Simulation summary

hybrid DFT (HSE06) predicts that a carbon dopant on a nitrogen site (CN) in N18.18O45.45Si36.36 glass (remark: this method missed its lab check in oxides; a learned potential made the glass; HSE06 spreads holes too much in silica) has a standard deviation of the site distribution of vertical levels for the +1 to 0 transition, referenced to the valence band top of 0.57 eV, a standard deviation of the site distribution of vertical levels for the 0 to -1 transition, referenced to the valence band top of 0.45 eV and a standard deviation of the site distribution of vertical levels for the -1 to 0 transition, referenced to the valence band top of 0.48 eV.
r2SCAN + SOC predicts that Al3Co2Zn (No. 123) has a m_orb(Co) for M ∥ c of 0.023 μ_B and an orbital magnetic moment of cobalt with spins along the a axis of 0.024 μ_B.
r2SCAN + SOC predicts that LaCoP (I41md) has a m_orb(La) for M ∥ c of -0.015 μ_B and an orbital magnetic moment of lanthanum with spins along the a axis of -0.016 μ_B.
r2SCAN + SOC predicts that conduction electrons in B12MgSi2 (No. 62) has a peak relaxation-time-normalized power factor at 600 K with S at least 100 μV K⁻¹ in absolute value of 21 ×10¹⁰ W/(m K² s).
DFT (r2SCAN) predicts that Ga5IrMg (No. 123) has an electric field gradient (EFG) V_zz at iridium nuclei of 10.3 ×10²¹ V/m² and an Ir quadrupolar asymmetry parameter η_Q of 0.00.
DFT (r2SCAN) predicts that EuAu (Pnma) has an electric field gradient (EFG) V_zz at gold nuclei of 12.8 ×10²¹ V/m² and an Au quadrupolar asymmetry parameter η_Q of 0.74.
r2SCAN+rVV10 gives TaN(10-10) (P-62m) deposited on BeF2(10-10) (P3121) a smallest cross-interface atomic separation of 1.66 Å.
DFT (r2SCAN) gives InMgSr2 (No. 63) an electric field gradient (EFG) V_zz at strontium nuclei of -2.18 ×10²¹ V/m², a Sr quadrupolar asymmetry parameter η_Q of 0.77, an abs(C_Q) for Sr of 16.0 MHz, a highest nuclear quadrupole resonance frequency of strontium of 2.54 MHz, an electric field gradient (EFG) V_zz at magnesium nuclei of -1.65 ×10²¹ V/m² and a Mg quadrupolar asymmetry parameter η_Q of 0.68.
r2SCAN + SOC gives BS3Sn (No. 14) an intrinsic Seebeck coefficient along the direction of highest electrical conductivity at 900 K of -896 μV K⁻¹ and an intrinsic Seebeck coefficient along the second most conductive axis at 900 K of -578 μV K⁻¹.
RPBE predicts that CoFe2O4 (No. 74) has a computed bandgap energy of 0.0 eV.
DFT (r2SCAN) gives As2CoRhSr (No. 119) a Curie–Weiss θ of 77 K and a minimum spin-wave velocity of 9.8 km/s.
DFT (r2SCAN) gives Ba5PdSr (No. 71) a Bader volume averaged over Ba sites of 54.4 Å³, a Bader volume averaged over Sr sites of 81.3 Å³ and a Bader volume averaged over Pd sites of 46.7 Å³.